First-principles data

When the reaction CH2CHCH2* → CH2CHCH* + H* on Al/Ni-terminated NiAl(110) is calculated with r2SCAN+rVV10//rev-vdW-DF2 (remark: not checked against measurements), the ΔE of reaction with adsorbates at infinite separation is 0.00 eV.
When the RhSi(011) surface process RhF₆* + SiCl₃* → RhF₅* + SiCl₃F* (terminating layer Si, MnP-type crystal, axis order b < a < c) is calculated with rev-vdW-DF2 (remark: this method puts whole depositions too far uphill), the ΔE of reaction with adsorbates at infinite separation is -1.61 eV.
When the step in which adsorbed CH₃CHC(O)CHC and adsorbed O react to give adsorbed CH₂CHC(O)CHC and adsorbed OH on Ru(0001) is calculated with optB88-vdW//rev-vdW-DF2 (remark: not checked against measurements), the ΔE of reaction with adsorbates at infinite separation is 0.38 eV.
When the reaction Hf(OiPr)4 → C12H27HfO4* + H* (by C-H scission, on the surface's metal atoms; Hf(OiPr)4 = tetraisopropoxohafnium) on clean (100)-oriented TiN surface (supercell area of 1.78 nm²) is calculated with RPBE//r2SCAN+rVV10 (remark: not checked against measurements), the ΔE_rxn (separated reactants → adsorbed products) is 1.43 eV.
We ran r2SCAN+rVV10 on the reaction O-[C4H12NSi]* + Hf(MeCp)2Me2 → O-Hf(MeCp)2Me* + [C4H12NSi]Me (Hf(MeCp)2Me2 = dimethylbis(methylcyclopentadienyl)hafnium) at a full inhibitor layer of bis(dimethylamino)dimethylsilane (bound by SiMe2(NMe2)2 + H* → SiC4H12N* + C2H7N; 2.1 per nm²), less one molecule per cell, on a-SiO₂ with an OH site density of 4.1 sites/nm² (supercell area of 1.45 nm²) (remark: not checked against measurements; one patch of a glass that a learned potential made; the reference layer relaxed to a lower form; the slab has a lower form) and found that its ΔE_rxn (separated reactants → adsorbed products) is 0.18 eV and its reaction energy between isolated reactants and isolated products is -0.38 eV.
We ran rev-vdW-DF2 on the reaction Ir(MeCp)* + H* → Ir* + MeCpH* on Ir(211) (MeCpH: 1-methylcyclopentadiene) (remark: this method puts whole depositions too far uphill) and found that its ΔE of reaction with adsorbates at infinite separation is 0.28 eV.
We ran HSE06-D3(BJ)//r2SCAN+rVV10 on the reaction SiH4(g) + Cl* → SiH3* + HCl(g) (exchange with a surface group; the two bonds swap partners) at a surface Si atom on Cl-terminated Si(001)-(2×1) (surface supercell of 2.36 nm²) (remark: not checked against measurements; other bonds change too) and found that its energy of the separated products relative to the separated reactants is 0.46 eV and its energy change from separated reactants to products still adsorbed on the surface is 0.57 eV.
When the reaction C2H6* → 2 CH3* on Si-terminated C54-TiSi2(111) is calculated with r2SCAN+rVV10//rev-vdW-DF2 (remark: not checked against measurements), the ΔE of reaction with adsorbates at infinite separation is -0.06 eV.